Simulation summary

Calculations on underdense amorphous InGaZnO₄ of density 5.24 g/cm³ (defect-free, quenched sample 5) with HSE06 ΔSCF on r2SCAN geometries (remark: such values missed their lab check; a learned potential made the glass) yield a mean O 1s − In 3d core-level binding energy difference minus that of crystalline In₂O₃ of -0.02 eV, a change in the average O 1s − Ga 2p binding energy difference relative to crystalline β-Ga₂O₃ of -0.31 eV and a mean O 1s − Zn 2p core-level binding energy difference minus that of crystalline ZnO of -0.35 eV.

Calculations on amorphous In-Ga-Zn oxide (In:Ga:Zn = 1:1:4) (defect-free) with LAK ΔSCF on r2SCAN geometries (remark: such values missed their lab check; a learned potential made the glass) yield a change in the mean binding-energy difference O 1s less In 3d (relative to crystalline In2O3, highest of 4 quenched samples) of 0.19 eV, a 1-standard-deviation spread of the change in the mean oxygen 1s minus indium 3d binding energy difference over 4 quenched samples of 0.07 eV, a change in the mean binding-energy difference O 1s less Zn 2p (relative to crystalline ZnO, mean over 4 quenched samples) of -0.29 eV, a change in the mean binding-energy difference O 1s less Zn 2p (relative to crystalline ZnO, lowest of 4 quenched samples) of -0.39 eV, a change in the mean binding-energy difference O 1s less Zn 2p (relative to crystalline ZnO, highest of 4 quenched samples) of -0.13 eV and a 1-standard-deviation spread of the change in the mean oxygen 1s minus zinc 2p binding energy difference over 4 quenched samples of 0.11 eV.

Calculations on amorphous InGaZnO_x (In/Ga/Zn molar ratio 4/2/3) (defect-free, quenched sample 4) with HSE06 ΔSCF on r2SCAN geometries (remark: such values missed their lab check; a learned potential made the glass) yield a mean O 1s − In 3d core-level binding energy difference minus that of crystalline In₂O₃ of 0.07 eV, a change in the average O 1s − Ga 2p binding energy difference relative to crystalline β-Ga₂O₃ of -0.34 eV and a mean O 1s − Zn 2p core-level binding energy difference minus that of crystalline ZnO of -0.33 eV.

With LAK ΔSCF on r2SCAN geometries, we obtain for amorphous In-Zn oxide (In:Zn = 1:1) (defect-free, quenched sample 3) (remark: such values missed their lab check; a learned potential made the glass) a mean O 1s − In 3d core-level binding energy difference minus that of crystalline In₂O₃ of -0.02 eV and a mean O 1s − Zn 2p core-level binding energy difference minus that of crystalline ZnO of -0.52 eV.